DFT results

1. monoclinic W$_{2}$BaO$_{6}$ (C2/m): HSE06 calculated band gap 2.49 eV
2. rhombohedral Hf$_{4}$BaS$_{8}$ (R$\bar{3}$m): HSE06 calculated band gap 0.00 eV
3. Pt$_{2}$Tl$_{2}$O$_{7}$ pyrochlore: r²SCAN+rVV10 calculated band gap 1.09 eV
4. rhombohedral CoCa$_{4}$O$_{6}$ (R$\bar{3}$c): HSE06 calculated band gap 2.93 eV
5. Ti3TaIn2 (P4/mmm): r2SCAN calculated band gap 0.00 eV
6. ZnK2GeTe4 (I-42m, #121): QSGW calculated band gap 1.82 eV
7. orthorhombic CdNa$_{2}$S$_{2}$ (Ibam): HSE06 calculated band gap 2.75 eV
8. NaBi5O8 (P-1): HSE06 calculated band gap 3.24 eV